First-principles data

Calculations on a two-dimensional (2D) nanosheet of BiSb3Se6 (ε_biax = +1.5% in plane) with WC yield an ionization energy of 5.7 eV.
With PBE, we obtain for a sheet of InOCl an ionization energy of 7.7 eV.
With HSE03, we obtain for a sheet of BaBi2Te4 an ionization energy of 6.0 eV.
Calculations on a two-dimensional (2D) nanosheet of GeSb2SeTe3 with PBE0@PBE (remark: doubtful) yield an ionization energy of 6.1 eV.
With HSE06@PBE, we obtain for a two-dimensional (2D) nanosheet of Ga2SeS (remark: doubtful) an ionization energy of 6.4 eV.
With RPBE, we obtain for a sheet of GeSb2S4 (-1% biaxial strain in its plane) (remark: doubtful) an ionization energy of 4.8 eV.
Calculations on a sheet of WMoO6 (+0.8% biaxial strain in its plane) with HSE06@PBE (remark: doubtful) yield an ionization energy of 9.4 eV.
Calculations on a two-dimensional (2D) nanosheet of TiSn2S6 (ε_biax = +1.5% in plane) with TPSS yield an ionization energy of 6.6 eV.
With PBEsol, we obtain for a two-dimensional (2D) nanosheet of SnPtS4 (uniaxial Δa/a0 = +1%, with a the shortest lattice vector) an ionization energy of 6.1 eV.
With LAK, we obtain for a two-dimensional (2D) nanosheet of WMoSe4 an ionization energy of 5.3 eV.
Calculations on a two-dimensional (2D) nanosheet of NiO8Cl2 with HSE06 yield an ionization energy of 9.9 eV.
Calculations on a two-dimensional (2D) nanosheet of germanium selenide (ε_biax = +0.5% in plane) with PBEsol yield an ionization energy of 4.4 eV.
Calculations on a two-dimensional (2D) nanosheet of Bi3SbSe6 with HSE06@PBE yield an ionization energy of 6.1 eV.
With optB88-vdW, we obtain for a two-dimensional (2D) nanosheet of antimony telluride an ionization energy of 5.2 eV.
With PBE, we obtain for a sheet of GeBi2Te4 (+1% biaxial strain in its plane) (remark: doubtful) an ionization energy of 5.3 eV.
Calculations on a two-dimensional (2D) nanosheet of Sn3S2Se4 (ε_biax = +1.6% in plane) with HSE06 (remark: doubtful) yield an ionization energy of 6.6 eV.
With PBE, we obtain for a two-dimensional (2D) nanosheet of germanium monosulfide an ionization energy of 5.1 eV.
Calculations on a two-dimensional (2D) nanosheet of InSb3Te6 with PBE (remark: doubtful) yield an ionization energy of 5.1 eV.
With PBE, we obtain for a two-dimensional (2D) nanosheet of WMoS4 (uniaxial strain of -2% in the sheet plane, transverse to the shortest primitive vector) an ionization energy of 5.8 eV.
Calculations on a sheet of GaTe with PBEsol yield an ionization energy of 5.4 eV.
With r2SCAN, we obtain for a two-dimensional (2D) nanosheet of iridium(III) bromide an ionization energy of 6.1 eV.
With r2SCAN+D3(BJ), we obtain for a two-dimensional (2D) nanosheet of Ga4SeS3 (uniaxial strain of +0.8% in the sheet plane, transverse to the shortest primitive vector) (remark: doubtful) an ionization energy of 6.4 eV.
Calculations on a two-dimensional (2D) nanosheet of aluminum nitride with PBE yield an ionization energy of 5.3 eV.
Calculations on a two-dimensional (2D) nanosheet of HfZrS4 (uniaxial Δa/a0 = +2.4%, with a the shortest lattice vector) with PBE yield an ionization energy of 6.5 eV.
Calculations on a two-dimensional (2D) nanosheet of SnSSe (uniaxial strain of +1.5% in the sheet plane, transverse to the shortest primitive vector) with LDA yield an ionization energy of 6.3 eV.
With PBE, we obtain for a two-dimensional (2D) nanosheet of SnPtS2Te2 (remark: doubtful) an ionization energy of 4.4 eV.
Calculations on a two-dimensional (2D) nanosheet of HfSn2S5Se (ε_biax = -0.75% in plane) with SCAN (remark: doubtful) yield an ionization energy of 6.6 eV.
Calculations on a sheet of W2SSe3 (+3% uniaxial strain in its plane, at right angles to a shortest lattice vector, other dimensions held) with SCAN (remark: doubtful) yield an ionization energy of 5.4 eV.
Calculations on a two-dimensional (2D) nanosheet of In2TeSe (ε_biax = +2% in plane) with HSE06@PBE (remark: doubtful) yield an ionization energy of 5.8 eV.
Calculations on a two-dimensional (2D) nanosheet of WTiMoS6 (uniaxial strain of -1% in the sheet plane, transverse to the shortest primitive vector) with PBE yield an ionization energy of 6.1 eV.
Calculations on a two-dimensional (2D) nanosheet of GeSSe (at the lattice parameters of HfSSe) with r2SCAN (remark: doubtful) yield an ionization energy of 7.0 eV.
Calculations on a sheet of WSeTe with r2SCAN yield an ionization energy of 5.0 eV.